NbFeNiGa (space group I-4m2), Pt substituting for Fe, 1 in 8 / LDA (remark: doubtful: it includes the strain energy of another functional's geometry) / substitution energy: -0.33 eV